First-principles data

formula; space group; theory; zero-frequency electronic refractive index; ε∞; n at 589 nm; birefringence Δn at long wavelengths; Δn(589 nm); lowest photon energy with direct absorption coefficient α_dir ≥ 1 μm⁻¹ [eV]
LiCa2CeTe4; P2/m, No. 10; r²SCAN+rVV10 shifted to the HSE06 gap; 2.51; 6.28; 2.73; 0.073; 0.095; 2.53
Ra2YMoO6; Immm, No. 71; r²SCAN+U shifted to the HSE06 gap; 2.27; 5.13; 2.42; 0.048; 0.696; 1.59